DFT results

crystal; space group; theory; result
La2Rh3Si; R-3m; r2SCAN; mean interband ε″ (800–2500 nm) 33
In₃ICl₂; I4/mmm; HSE06; "theoretical minimum direct energy gap 1.05 eV; theoretical SOC-corrected band gap 1.02 eV; theoretical direct band gap with SOC 1.02 eV"
Au₂Rb₄IBr; P2/m; r2SCAN+rVV10; "electron m* (∥ b) 0.47 m₀; a-axis electron effective mass 0.51 m₀; effective electron mass along c* 0.80 m₀"
Y₂Te; Pnma; r2SCAN+rVV10; net spin moment 0.2 μB/atom